cubic Tl2MgZnH6 in Fm-3m, +2.4% isotropic strain within the (110) plane by GW (G₀W₀@PBE) → calculated minimum direct band gap 1.694 eV
rhombohedral HfTaSi2 in R-3m, [11-20] axis strained uniaxially by +2% by PET-OMat-S (machine-learned potential) → volume 18.1 Å3/atom
hexagonal In2VCS in P-6m2 by SevenNet-0 (machine-learned potential) → volume 19.0 Å3/atom
SrZrO3 in Imma by LDA → calculated minimum direct band gap 3.631 eV